Simulation summary

Compound & Space group & Case & Functional & Frequency below which phonons contribute 50% of κL [cm^-1] & Frequency below which phonons contribute 90% of κL [cm^-1] \\
\hline
D019 InNi3 & - & at T = 600 K & r²SCAN & 72 & 191 \\
Bi2IO4Yb & P4/mmm & at T = 600 K & r²SCAN & 65 & 308 \\
Ba6F26Mg7 & Immm & at T = 300 K & r²SCAN & 67 & 344 \\
AsCaMgSbSr & Cmc2_1 & at T = 300 K & r²SCAN+rVV10 & 44 & 115 \\
ordered Sr0.25Ca0.75Se & P4/mmm & at T = 300 K & r²SCAN+rVV10 & 69 & 125 \\
CsLuSe2 & R-3m & at T = 300 K & r²SCAN+rVV10 & 46 & 96 \\
Fe2OS2Sr & Pmmn & at T = 300 K & r²SCAN & 53 & 120 \\
CuPtWO6 & Pc & at 600 K & r²SCAN & 64 & 176 \\
CaCrO7P2 & P-1 & at T = 300 K & r²SCAN+U & 73 & 252 \\
jeppeite (K2O13Ti6) & C2/m & at T = 300 K & r²SCAN & 70 & 307 \\
CaFe2O14P4 & P-1 & at T = 600 K & r²SCAN+U & 78 & 425 \\
BaO6TeV & P-31c & at T = 300 K & r²SCAN & 56 & 175 \\
CsFO7P2Si & P2_1 & at T = 300 K & r²SCAN & 95 & 425 \\
AsLaO3 & P2_1/c & at T = 600 K & r²SCAN & 48 & 186 \\
F3Y & Cmcm & at T = 300 K & r²SCAN & 94 & 217 \\
ZnWN2 & P63/mmc & at 300 K & r²SCAN & 145 & 232 \\
CuK2NbS4 & Fddd & at T = 300 K & r²SCAN+rVV10 & 44 & 168 \\
antiferroelectric MgO6Pb2W & - & at T = 300 K & r²SCAN & 41 & 323 \\
B6O16Si2Sr3 & P-1 & at T = 300 K & r²SCAN & 71 & 278 \\
AgSe3ThTl & Cmcm & at T = 300 K & r²SCAN+rVV10 & 49 & 139 \\
ClNd3O8Si2 & C2/c & at T = 600 K & r²SCAN & 64 & 556 \\
MgMn2O4 & Imma & at 600 K & r²SCAN+U & 91 & 269 \\
Pd3Ti2 & Cmcm & at T = 600 K & r²SCAN & 58 & 211 \\
MgO4V2 & I4_1/a & at T = 300 K & r²SCAN+U & 91 & 191 \\
CaMnTi2O6 & P42mc & at 600 K & r²SCAN+U & 77 & 306 \\
Cr2MnO4 & Fd-3m & at T = 300 K & r²SCAN+U & 82 & 254 \\
iodide sodalite (Al3INa4O12Si3) & - & at T = 600 K & r²SCAN & 65 & 468 \\
Ba3YPtRuO9 & C2/m & at 600 K & r²SCAN & 51 & 231 \\
Sr2MnGaTe5 & Cmc21 & at 300 K & r²SCAN+rVV10 & 36 & 84 \\
orthorhombic-I O2Zr & Pbca & at T = 300 K & r²SCAN & 85 & 224 \\
InKTe2 & I4/mcm & at T = 300 K & r²SCAN+rVV10 & 34 & 96 \\
AgBaS3Sc & P2_1/m & at T = 300 K & r²SCAN & 31 & 153 \\